clean TiN (100) facet, reaction [C4H9S]* + Mo(CO)6 → [C4H9S]Mo(CO)5* + CO at a full inhibitor layer of butanethiol (bound by BuSH → C4H9S* + ½ H2; 5.6 per nm²), at a gas pressure of 10 Pa, in a 1.78 nm² simulation cell by transition-state theory on r2SCAN+rVV10 (remark: not checked against measurements; from a constrained structure, not a true saddle; its electronic state is in doubt; the reference layer relaxed to a lower form; with estimated vibrations) → Arrhenius activation energy of the reaction from the adsorbed state (250 °C) 4.97 eV, log10 of the prefactor of the reaction from the adsorbed state in s⁻¹ (250 °C) 10.6, log10 of the rate constant of the reaction from the adsorbed state in s⁻¹ (250 °C) -37.3
amorphous HfO2 with 6.7 OH per nm², reaction O-H* + Hf(NMe2)4 → O-Hf(NMe2)3* + HNMe2 (Hf(NMe2)4 = tetrakis(dimethylamido)hafnium) at a full inhibitor layer of 1,2,4-triazole (bound by triazole + OH* → C2H2N3* + H2O; 4.2 per nm²), less one molecule per cell,, 1.19 nm² cell, gas at 10 Pa by transition-state theory on r2SCAN+rVV10 (remark: not checked against measurements; one patch of a glass that a learned potential made; the top may be a constrained point on the way into the layer; with estimated vibrations) → Arrhenius activation energy of the reaction from the adsorbed state (250 °C) 0.63 eV, log10 of the rate constant of the reaction from the adsorbed state in s⁻¹ (250 °C) 7.0, log10 of the reverse rate constant in s⁻¹ (250 °C) 4.2, log10 of the reaction probability per collision (250 °C) -6.5
amorphous SiO2 with 4.1 OH/nm², reaction [C6H5O3P]H* + MoO2Cl2 → [C6H5O3P]MoO2Cl* + HCl at a full inhibitor layer of phenylphosphonic acid (bound by PhPO3H2 + OH* → PC6H6O3* + H2O; 3.4 per nm²), at a gas pressure of 10 Pa, in a 1.45 nm² simulation cell by transition-state theory on ωB97M-V//r2SCAN+rVV10 (remark: not checked against measurements; one patch of a glass that a learned potential made; the slab has a lower form; with estimated vibrations) → Arrhenius activation energy of the reaction from the adsorbed state (400 °C) 1.28 eV, log10 of the rate constant of the reaction from the adsorbed state in s⁻¹ (400 °C) 3.6, log10 of the reaction probability per collision (400 °C) -5.5
amorphous Si3N4 with 4.3 F and 4.3 NH per nm², reaction N-H* + Ru(EtCp)2 → N-Ru(EtCp)* + EtCpH (Ru(EtCp)2 = bis(ethylcyclopentadienyl)ruthenium), 1.16 nm² cell, gas at 10 Pa by transition-state theory on ωB97M-V//r2SCAN+rVV10 (remark: r2SCAN+rVV10 missed its lab check on sticking probabilities; crowded by its periodic images; its edge-sharing tetrahedra may be unusually reactive; one patch of a glass that a learned potential made; the slab has a lower form) → Arrhenius activation energy of the reaction from the adsorbed state (250 °C) 2.77 eV, log10 of the rate constant of the reaction from the adsorbed state in s⁻¹ (250 °C) -13.8, log10 of the forward rate per site in s⁻¹, ignoring the reverse reaction (250 °C) -18.6
clean Cu(100), reaction Ru(tmm)(CO)3 → C7H5O3Ru* + H* (by C-H scission; Ru(tmm)(CO)3 = tricarbonyl(trimethylenemethane)ruthenium), at a gas pressure of 10 Pa, in a 1.01 nm² simulation cell by transition-state theory on r2SCAN+rVV10 (remark: this method missed its lab check on sticking probabilities; the adsorbed molecule has a nearly broken bond) → Arrhenius activation energy of the reaction from the adsorbed state (250 °C) 1.55 eV, log10 of the prefactor of the reaction from the adsorbed state in s⁻¹ (250 °C) 12.8, log10 of the rate constant of the reaction from the adsorbed state in s⁻¹ (250 °C) -2.2
hydroxylated monoclinic ZrO2(-111), with 4.5 bridging OH per nm², carrying the product of Ru(C6H6)(chd) → Ru(C6H6)* + chd, reaction Ru(C6H6)* + H2 → Ru(H2)* + C6H6 (with the co-reactant's H-H bond parted), at a gas pressure of 10 Pa, in a 1.33 nm² simulation cell by transition-state theory on ωB97M-V//r2SCAN+rVV10 (remark: not checked against measurements; a lower path may exist) → Arrhenius activation energy of the reaction from the adsorbed state (250 °C) 0.75 eV, log10 of the rate constant of the reaction from the adsorbed state in s⁻¹ (250 °C) 4.7, log10 of the reaction probability per collision (250 °C) -11.8
clean W(110), reaction HfCp2Cl2 → C10H9Cl2Hf* + H* (by C-H scission; HfCp2Cl2 = dichlorobis(cyclopentadienyl)hafnium) at a full inhibitor layer of aniline (bound by aniline → C6H6N* + ½ H2; 2.7 per nm²), at a gas pressure of 10 Pa, in a 1.48 nm² simulation cell by transition-state theory on rev-vdW-DF2//r2SCAN+rVV10 (remark: not checked against measurements; with estimated vibrations) → Arrhenius activation energy of the reaction from the adsorbed state (250 °C) 1.55 eV, log10 of the rate constant of the reaction from the adsorbed state in s⁻¹ (250 °C) -2.9, log10 of the reverse rate constant in s⁻¹ (250 °C) 2.4, log10 of the reaction probability per collision (250 °C) -14.1
clean Ru(0001), reaction CH3S* + H2O → MeSH + OH* at a full inhibitor layer of methanethiol (bound by MeSH → CH3S* + ½ H2; 6.3 per nm²), at a gas pressure of 10 Pa, in a 1.57 nm² simulation cell by transition-state theory on rev-vdW-DF2//r2SCAN+rVV10 (remark: r2SCAN+rVV10 missed its lab check on layers' densities and losses; a higher saddle may lie on the way) → Arrhenius activation energy of the reaction from the adsorbed state (250 °C) 1.03 eV, log10 of the rate constant of the reaction from the adsorbed state in s⁻¹ (250 °C) 1.8, log10 of the reverse rate constant in s⁻¹ (250 °C) 12.7, log10 of the reaction probability per collision (250 °C) -14.3